| Crystal | Symmetry | Functional | Average volume per atom [Å³ per atom] |
|---|---|---|---|
| orthorhombic Ba₄Ni₃O₉ | Imm2 | r2SCAN+U | 14.2 |
| trigonal MnFeF₆ | P-3 | r2SCAN+U | 15.0 |
| rhombohedral MnVTe₂ | R-3m | r2SCAN+rVV10 | 23.7 |
| tetragonal CoMnF₄ | I4₁md | r2SCAN+U+rVV10 | 12.3 |